{"formula": "Sn3Ge3Se3TeS2", "sg": "Amm2, orthorhombic", "xc": "DFT (PBEsol)", "remark": "doubtful: the cell and its end members may not have kept one structure", "excess enthalpy over a mechanical mixture of Amm2 SnGeSeTe and Amm2 SnGeSeS [meV/atom]": 6.541}